Calculated properties

Compound & Symmetry & System & Functional & Remark & Result \\
\hline
diffusion of the pair of substitutional Ag and a vacancy on Si sites in bulk C11b WSi2 & - & - & PBEsol & not checked against measurements & migration barrier 0.74 eV \\
substrate-free MoS2 monolayer with sulfur vacancies on 1/16 of its top-face S sites and adsorbed AsH3 & - & intact molecule, surface coverage 0.72 nm^-2 & RPBE-D3//r2SCAN+rVV10 & not checked against measurements & adsorption energy (negative if bound) -0.32 eV \\
Nb & Im-3m & Ti-O pair (Ti on Nb's site and interstitial O), 108-site supercell, 1.95 Å apart, sharing 4 host neighbours, O beside 5 Nb & r²SCAN & - & shortest O-Nb distance 2.08 Å \\
periclase (MgO) & - & fluorine–fluorine complex (FO–FO), charge state 0 & r²SCAN & such values missed their lab check & initial-state O 1s binding-energy shift from the perfect crystal (mean over 2 atoms 2.8 Å from the defect's centre) -0.23 eV; initial-state O 1s binding-energy shift from the perfect crystal (mean over 2 atoms 3.9 Å from the defect's centre) -0.01 eV; initial-state O 1s binding-energy shift from the perfect crystal (mean over 2 atoms 4.6 Å from the defect's centre) -0.15 eV \\
polar orthorhombic HfO2 (space group Pca2_1) with 12.5% of the cations replaced by Sc and 6.25% by W & - & no applied stress, Hf26Sc4W2O64 quasirandom supercell (one configuration), homogeneous reversal via polar-spacer layer interchange & r2SCAN+rVV10 & this method missed its lab check; another path to the same state is lower; real films switch at far lower fields & intrinsic coercive field from the path's steepest slope (forward) 11.5 MV/cm; intrinsic coercive field from the path's steepest slope (backward) 14.4 MV/cm \\
hydroxylated monoclinic ZrO2(001), with 7.5 bridging OH per nm² & - & band of the O-H stretch of OH bonded to two Zr (4 modes per cell) at the reacting site before the step O-H* + HfCl4 → O-HfCl3* + HCl, 1.1 nm² cell & PBEsol & such values missed their lab check in r2SCAN+rVV10 & harmonic wavenumber (intensity-weighted mean) 3700 cm-1 \\
a-InGaZnO4 (6.9 OH/nm²) & - & surface O atom (bonded to Zn and Ga, and to Si of the adsorbate; 0.5 Å below the adsorbate-free surface's top heavy atom) beside intact adsorbed SiH2(NEt2)2, areal coverage of 0.43 per square nanometer & r2SCAN ΔSCF on r2SCAN+rVV10 geometries & its lab check passed, but had no case like this; one small patch, and a learned potential made the glass; the surface is metastable, as it has a lower form; at best metastable, as a reacted form is lower; a bond of the surface opens & core-level O 1s binding energy (from the vacuum level of the adsorbate-free surface, calibrated to one measured line) 535.42 eV; core-level O 1s binding-energy shift (relative to the substrate's own line) 0.87 eV; initial-state part of the O 1s shift (relative to the substrate's own line) 0.18 eV; final-state (screening) part of the O 1s shift (relative to the substrate's own line) 0.69 eV \\
diffusion of the O self-interstitial along the (110) twin boundary in monoclinic HfO2 & - & q = -2 & DD-PBE0 & the same calculation in r2SCAN missed its lab check; no finite-size charge correction & migration barrier (along [001]) 0.50 eV; migration barrier (in the plane, perpendicular to [001]) 0.90 eV; migration barrier in the easiest direction minus the bulk's 0.26 eV \\
clean Si(100)-p(2×2) with buckled dimers & - & one impact of a neutral 25 eV Ne atom, arriving at 90° to the surface plane, directed at a point 0.1 Å from the highest silicon atom, line of approach 0.10 Å from top Si and 1.82 Å from Si 1.4 Å down from the top, target at 0 K, depths beneath the host's outermost atom, negative toward the vacuum & r2SCAN molecular dynamics & one trajectory, not a mean & kinetic energy of the projectile (at 0.8 fs) 24.95 eV; kinetic energy of the projectile (at 5.1 fs) 24.68 eV; kinetic energy of the projectile (at 9.3 fs) 23.30 eV; kinetic energy of the projectile (at 13.8 fs) 17.81 eV; kinetic energy of the projectile (at 17.1 fs) 5.51 eV; kinetic energy of the projectile (at 29.6 fs) 0.69 eV \\
orthorhombic IrSi & Pnma & interstitial iodine (I_{i}) diffusion, at rest: I in a Si site, Si expelled, highest 3D-diffusion saddle, I neighbours 4 Ir, 4 Si, host Ir and Si off lattice sites & r²SCAN & rough, from a coarse k-mesh & relaxation volume 33.2 Å³ \\
TiN(001)/a-HfO2/TiN(001) stack & - & N atom (bonded to 4 Ti at 1.98 to 2.09 Å; 2.2 Å from the defect's centre; in the electrode's outer plane) at a Ti vacancy (in the electrode's outer plane) in a stack & PBEsol ΔSCF on r2SCAN geometries & atoms' shifts narrowly missed their lab check; one small model of the interface; the stack has a lower, rebuilt form & core-level N 1s binding-energy shift (relative to the same atom without the defect) -0.68 eV; initial-state part of the N 1s shift (relative to the same atom without the defect) -0.63 eV; final-state (screening) part of the N 1s shift (relative to the same atom without the defect) -0.05 eV \\
gas-phase reaction Ru(C2H5)Cp(CO)2 + Si(NH2)4 → Ru(C2H5)(NH2)(CO)2 + Si(NH2)3(cyclo[CHCHCHCHCH]) & - & second reactant: a molecular model of an amino group; surface modeled: silicon nitride & PW6B95-D3(BJ)//ωB97X-D3(BJ) & not checked against measurements; another of the model's groups binds in the highest saddle, which may lie too low & transition-state enthalpy at 298 K (relative to the separated reactants, singlet path, step 1 of 2) 107.6 kJ/mol \\
α-quartz SiO2 & P3221 & C on Si's site next to Zr on Si's site, charge +1, spin 1/2, about C1 symmetry, nucleus: O with 2 Si at 1.60 to 1.63 Å, 2.52 Å from the atom with the most spin & DD-PBE0 on HSE06 geometries & - & isotropic ¹⁷O hyperfine coupling a -4.71 MHz; axial ¹⁷O hyperfine coupling b (A∥ = a + 2b) -8.72 MHz; quadrupole coupling eQVzz/h of ¹⁷O -5.23 MHz; net spin on the atom (in its Voronoi cell) 0.043 electrons \\
BH3* dissociation to BH2* + H* at the (111) surface of platinum & - & - & r2SCAN+rVV10//rev-vdW-DF2 & not checked against measurements & reaction energy (each species adsorbed separately) -0.21 eV \\
InP (F-43m) with Hg on 3.12% of the In sites (6.1×10²⁰ cm⁻³) & - & periodic array of neutral dopants, at the undoped r2SCAN+rVV10 lattice, no spin-orbit coupling & LAK on r2SCAN geometries & not checked against measurements & band velocity relative to the undoped band's (corrected for the array's band folding, at the Fermi surface) 0.98; spectral weight kept by the unfolded band (at the Fermi surface) 82 %; share of the band on Hg (at the Fermi surface) 6.0 %; share of the band on the replaced atom before doping (at the Fermi surface) 0.8 % \\
HfF2 adsorbate on the Hf/N-terminated HfN(100) facet & - & - & r2SCAN+rVV10//rev-vdW-DF2 & the same calculation in rev-vdW-DF2 missed its lab check & formation energy (against Hf(s), HF(g) and H2(g)) -4.59 eV \\